compound	system	theory	remark	Bader charge on the reacting Pt atom in the transition state [e]	Bader charge on the reacting Ru atom in the transition state [e]	Bader charge on the reacting O atom in the transition state [e]
bare platinum(111)	reaction RuO4 → RuO3* + O*, 1.07 nm² surface unit cell	r2SCAN+rVV10	a structure isn't fully relaxed	0.10	1.89	-0.81